DFT results

BaAgSn (001) surface in No. 198, 7.3 Å thin film | r²SCAN | ionisation energy 2.45 eV
RbK2P in Fm-3m, (110) surface, 14.0 Å film | r²SCAN | ionisation energy 2.49 eV
MgNiO3 (0001) surface in No. 148, 9.0 Å thin film | r²SCAN | ionisation energy 8.06 eV
Bi2S3 (0001) surface in No. 167, 9.3 Å thin film | DFT-LDA | ionisation energy 4.93 eV
WMo2S6, Cr atom occupying a W lattice site in a sheet, 1 out of 4 | GGA-PBEsol | ionisation energy 5.90 eV
CdTe (100) surface in No. 136, 11.9 Å thin film | vdW-DF-cx | ionisation energy 5.39 eV [measured: CdTe (F-43m): ionisation energy = 5.8 eV]
MgZn2S3 in I-4m2, (100) surface, 7.7 Å film | HSE06@PBE | ionisation energy 7.04 eV
Cd4ZnTe5 (100) surface in No. 82, 20.2 Å thin film | GAM | ionisation energy 5.00 eV
Sn2SSe3 in No. 31, freestanding sheet, layer count 1 | HSEsol (remark: doubtful) | ionisation energy 6.63 eV
GeS2 (010) surface in No. 43, 20.7 Å thin film | GGA-PBEsol | ionisation energy 6.17 eV
Ag2HgBr4 in I-42m, (101) surface, 16.1 Å film | TASK | ionisation energy 6.81 eV
CaSb2F12 in No. 2, freestanding sheet, 2-layer slab | MS1 | ionisation energy 11.14 eV
RbRuF6, thin film exposing the (11-20) face, thickness of about 8 Å, with substitution of the outermost F by Cl | HSE | ionisation energy 8.63 eV
Pb2STe (001) surface in No. 12, 7.2 Å thin film | r2SCAN+rVV10 | ionisation energy 4.13 eV
LiAlTe2 in I-42d, (110) surface, 15.7 Å film | HSE | ionisation energy 6.25 eV
IrBiO4, thin film exposing the (001) face, around 7 Å in thickness, indices relative to the ordered structure's axes, outermost Bi exchanged for P | GGA-PBEsol | ionisation energy 7.04 eV
HgSe in No. 62, freestanding sheet, 3-layer slab | HSE06+D3 | ionisation energy 5.58 eV [measured: HgSe (F-43m): ionisation energy = 5.8 eV (photoelectric threshold)]
BaScAuS3 (010) surface in No. 11, 9.8 Å thin film | r2SCAN+rVV10 | ionisation energy 5.13 eV
La2Ti2O7, thin film exposing the (110) face, around 12 Å in thickness, indices relative to the ordered structure's axes, outermost O exchanged for Se | HSE | ionisation energy 6.86 eV
ZrSnS4 in C2/m, sheet, 2 layers | r2SCAN+rVV10 | ionisation energy 6.96 eV
SnGeBi4Te8, freestanding sheet | GGA-PBEsol | ionisation energy 4.93 eV
Sn2Zr3Se8 (110) surface in No. 12, 6.7 Å thin film | GGA-PBEsol | ionisation energy 5.11 eV
Rb2ZrCl4Br2 (010) surface in No. 12, 14.5 Å thin film | r2SCAN+SOC | ionisation energy 7.18 eV
CaTlI3 in No. 11, freestanding sheet, layer count 1 | SOGGA | ionisation energy 5.86 eV